Simulation summary

At the PBEsol level, wurtzite ZnS(10-10) surface (t_film = 9.8 Å) shows an electron affinity (EA) of 3.70 eV. Experimentally, ZnS (phase not stated) has an electron affinity of 4 eV.